Calculated properties

| formula | symmetry | functional | remark | alloy formation enthalpy from the Im-3m parent compounds Ta5W3 and Ag5W3 [meV per atom] |
|---|---|---|---|---|
| Ta2Ag3W3 | R-3m | PBE | doubtful: the cell and its end members may not have kept one structure | 153.1 |